r2SCAN predicts that Zr2GeAs3 in P-4m2 has a N(EF) of 0.30 per eV per atom.
r2SCAN predicts that YPt2Ag in I4/mmm has a N(EF) of 0.28 per eV per atom.